Within an optimally tuned hybrid (PBE-based), hexagonal ZnKAs (P6_3/mmc) is found to have a tuned share of exact exchange at short range of 29.4 % and a spread of the Wannier function that it's tuned on of 3.72 Å².
orthorhombic MoBi2O6 (Cmce) was studied in an optimally tuned hybrid (PBE-based), where its tuned share of exact exchange at short range equals 14.3 % and its spread of the Wannier function that it's tuned on equals 1.66 Å².
Within an optimally tuned hybrid (PBE-based), Zn2SnSiP4 (I-4) is found to have a tuned share of exact exchange at short range of 22.7 % and a spread of the Wannier function that it's tuned on of 3.23 Å².
Ruddlesden–Popper Zr2Ba3O7 was studied in an optimally tuned hybrid (PBE-based), where its tuned share of exact exchange at short range equals 23.9 % and its spread of the Wannier function that it's tuned on equals 1.73 Å².
Within an optimally tuned hybrid (PBE-based), wurtz-kesterite ZnAg2SiS4 is found to have a tuned share of exact exchange at short range of 30.5 % and a spread of the Wannier function that it's tuned on of 2.03 Å².
Sr2SBr2 (P-3m1) was studied in an optimally tuned hybrid (PBE-based), where its tuned share of exact exchange at short range equals 35.7 % and its spread of the Wannier function that it's tuned on equals 2.21 Å².
Within an optimally tuned hybrid (PBE-based), CuHg2AlS4 (I-4) is found to have a tuned share of exact exchange at short range of 26.6 % and a spread of the Wannier function that it's tuned on of 0.67 Å².
Within an optimally tuned hybrid (PBE-based), Ag2InAlSe4 (I-4) is found to have a tuned share of exact exchange at short range of 32.8 % and a spread of the Wannier function that it's tuned on of 2.37 Å².
Within an optimally tuned hybrid (PBE-based), pyrochlore yttrium dititanate is found to have a tuned share of exact exchange at short range of 23.2 % and a spread of the Wannier function that it's tuned on of 1.18 Å².
tetragonal MoGa2O6 (P4_2/mnm) was studied in an optimally tuned hybrid (PBE-based), where its tuned share of exact exchange at short range equals 20.8 % and its spread of the Wannier function that it's tuned on equals 1.12 Å².
monoclinic RuSbS (P2_1/c) was studied in an optimally tuned hybrid (PBE-based), where its tuned share of exact exchange at short range equals 3.9 % and its spread of the Wannier function that it's tuned on equals 2.57 Å².
Within an optimally tuned hybrid (PBE-based), triclinic TaBi3O7 (P-1) is found to have a tuned share of exact exchange at short range of 20.5 % and a spread of the Wannier function that it's tuned on of 1.26 Å².
orthorhombic BaSiN2 (Cmce) was studied in an optimally tuned hybrid (PBE-based), where its tuned share of exact exchange at short range equals 22.5 % and its spread of the Wannier function that it's tuned on equals 2.40 Å².
Within an optimally tuned hybrid (PBE-based), Ti3SnO8 (P2) is found to have a tuned share of exact exchange at short range of 22.1 % and a spread of the Wannier function that it's tuned on of 1.03 Å².
Within an optimally tuned hybrid (PBE-based), LiNbO3-type ZnSnO3 (R3c) is found to have a tuned share of exact exchange at short range of 24.4 % and a spread of the Wannier function that it's tuned on of 0.96 Å².
Within an optimally tuned hybrid (PBE-based), monoclinic Sr2P2Se6 (P2_1/c) is found to have a tuned share of exact exchange at short range of 34.6 % and a spread of the Wannier function that it's tuned on of 4.36 Å².
monoclinic In3SbS6 (P2_1/m) was studied in an optimally tuned hybrid (PBE-based), where its tuned share of exact exchange at short range equals 26.1 % and its spread of the Wannier function that it's tuned on equals 2.43 Å².
pyrite-type ZnSe2 (Pa-3) was studied in an optimally tuned hybrid (PBE-based), where its tuned share of exact exchange at short range equals 27.0 % and its spread of the Wannier function that it's tuned on equals 3.11 Å².
Within an optimally tuned hybrid (PBE-based), trigonal Ti5PtBa6O18 (P3m1) is found to have a tuned share of exact exchange at short range of 21.8 % and a spread of the Wannier function that it's tuned on of 1.52 Å².
orthorhombic BeGeN2 (Pmc2_1) was studied in an optimally tuned hybrid (PBE-based), where its tuned share of exact exchange at short range equals 25.1 % and its spread of the Wannier function that it's tuned on equals 1.28 Å².
orthorhombic SnSrS3 (Pnma) was studied in an optimally tuned hybrid (PBE-based), where its tuned share of exact exchange at short range equals 30.9 % and its spread of the Wannier function that it's tuned on equals 2.22 Å².
Within an optimally tuned hybrid (PBE-based), rhombohedral Sc4Sr3O9 (R3) is found to have a tuned share of exact exchange at short range of 26.8 % and a spread of the Wannier function that it's tuned on of 1.29 Å².
monoclinic copper germanium sulfide was studied in an optimally tuned hybrid (PBE-based), where its tuned share of exact exchange at short range equals 23.7 % and its spread of the Wannier function that it's tuned on equals 3.31 Å².
triclinic Ag9Ge2O11N (P1) was studied in an optimally tuned hybrid (PBE-based), where its tuned share of exact exchange at short range equals 39.2 % and its spread of the Wannier function that it's tuned on equals 0.77 Å².
Within an optimally tuned hybrid (PBE-based), orthorhombic Al2Mo3O12 (aluminum molybdate) (Pbcn) is found to have a tuned share of exact exchange at short range of 25.4 % and a spread of the Wannier function that it's tuned on of 1.03 Å².
Cs3ReN3 (P21/c) was studied in an optimally tuned hybrid (PBE-based), where its tuned share of exact exchange at short range equals 19.7 % and its spread of the Wannier function that it's tuned on equals 6.04 Å².
trigonal Al4Ga2O9 (P-3c1) was studied in an optimally tuned hybrid (PBE-based), where its tuned share of exact exchange at short range equals 31.4 % and its spread of the Wannier function that it's tuned on equals 1.06 Å².
Within an optimally tuned hybrid (PBE-based), wurtsalt ZrZnN2 is found to have a tuned share of exact exchange at short range of 16.6 % and a spread of the Wannier function that it's tuned on of 1.80 Å².
Within an optimally tuned hybrid (PBE-based), orthorhombic AuCs2PS4 (Pbcm) is found to have a tuned share of exact exchange at short range of 34.9 % and a spread of the Wannier function that it's tuned on of 2.52 Å².
Lu2TiO5 (Cmcm) was studied in an optimally tuned hybrid (PBE-based), where its tuned share of exact exchange at short range equals 24.0 % and its spread of the Wannier function that it's tuned on equals 1.13 Å².
Rb2SnTe5 (I4/mcm) was studied in an optimally tuned hybrid (PBE-based), where its tuned share of exact exchange at short range equals 33.1 % and its spread of the Wannier function that it's tuned on equals 2.83 Å².
spinel cadmium aluminate was studied in an optimally tuned hybrid (PBE-based), where its tuned share of exact exchange at short range equals 31.0 % and its spread of the Wannier function that it's tuned on equals 0.94 Å².